## cubic HfN (hafnium nitride) in No. 225, chlorine trapped by the nitrogen vacancy, Cl next to 6 Hf and 12 N
r2SCAN meta-GGA results
nearest Cl–Hf separation: 2.48 Å
nearest Cl–N separation: 3.19 Å
distance from Cl to the nearest ideal N lattice site (vacant): 0.00 Å